{"compound": "gas-phase reaction InBr3(thf) → InBr3 + THF", "system": "thf: tetrahydrofuran", "method": "a collision-limit estimate on CCSD(T)//PBE0-D3(BJ)", "remark": "not checked against measurements", "maximum possible log10 k∞ at 200 °C, k∞ in s⁻¹": 6.2, "maximum possible log10 k∞ at 300 °C, k∞ in s⁻¹": 8.3, "maximum possible log10 k∞ at 400 °C, k∞ in s⁻¹": 9.8}
{"compound": "the gas-phase reaction TeHPh → TeH + Ph", "method": "a collision-limit estimate on r2SCAN-D4//PBE0-D3(BJ)", "remark": "not checked against measurements; spin-orbit coupling is treated only roughly", "maximum possible log10 k∞ at 200 °C, k∞ in s⁻¹": -9.2, "maximum possible log10 k∞ at 300 °C, k∞ in s⁻¹": -4.6, "maximum possible log10 k∞ at 400 °C, k∞ in s⁻¹": -1.4}
{"compound": "gas-phase reaction HfCl3(NHiPr) → HfCl3 + NHiPr", "method": "a collision-limit estimate on ωB97M-V//PBE0-D3(BJ)", "remark": "not checked against measurements", "maximum possible log10 k∞ at 200 °C, k∞ in s⁻¹": -27.6, "maximum possible log10 k∞ at 300 °C, k∞ in s⁻¹": -19.4, "maximum possible log10 k∞ at 400 °C, k∞ in s⁻¹": -13.5}
{"compound": "gas-phase reaction CI4 → CI3 + I", "method": "a collision-limit estimate on r2SCAN-D4//PBE0-D3(BJ)", "remark": "not checked against measurements", "maximum possible log10 k∞ at 200 °C, k∞ in s⁻¹": 3.5, "maximum possible log10 k∞ at 300 °C, k∞ in s⁻¹": 6.0, "maximum possible log10 k∞ at 400 °C, k∞ in s⁻¹": 7.7}